Computed values

sodium silver oxide NaAgO [No. 123], 2 + 2 superlattice by MACE-MPA-0 (machine-learned potential) → ΔHf -0.65 eV/atom
NiPdAgSn [P4/mmm], 2 + 2 superlattice by SevenNet-l3i5 (machine-learned potential) (remark: doubtful: it relaxed to a cell whose proportions differ from the given one's by over 8%) → VRH shear modulus G 27.41 GPa, Hill-averaged Young's modulus 76.81 GPa
cadmium bromide CdBr2, free-standing 2D crystal by DFT-LDA → CBM depth below vacuum 3.98 eV
beryllium yttrium niobium germanide Be2YNbGe2 [No. 164] by PET-OMAD-S (machine-learned potential) → mean atomic volume 15.2 Å3/atom